Calculated properties

formula & symmetry & theory & computed band gap with spin-orbit coupling [eV] \\
\hline
ordered Ta0.875Nb0.125 & I4/mmm, #139 & DFT-r2SCAN & 0.00 \\
NiIr2Zn8 & Immm & DFT-r2SCAN & 0.00 \\
Hf4MnRu3 & Pmmm, #47 & DFT-r2SCAN & 0.00 \\
ordered PdTe1.5Se0.5 & C2/m, #12 & r²SCAN+rVV10 & 0.00 \\
Ni9Ge2Sb & P4/mmm, #123 & DFT-r2SCAN & 0.00 \\
Ba2MgPt4Sb3 & P-4m2, #115 & DFT-r2SCAN & 0.00 \\
V2Cu3Sb4 & P63/mmc, #194 & DFT-r2SCAN & 0.00 \\
YPtCu4 & F-43m, #216 & DFT-r2SCAN & 0.00 \\
ZrPdPtAl & F-43m, #216 & DFT-r2SCAN & 0.00 \\
Rb4MgCd3Cl12 & Im-3m & DFT-HSE06 & 3.65 \\
MgRuRhSb & F-43m, #216 & DFT-HSE06 & 0.00 \\
ordered Mg0.5Zn0.5Pt3 & P4/mmm, #123 & DFT-r2SCAN & 0.00 \\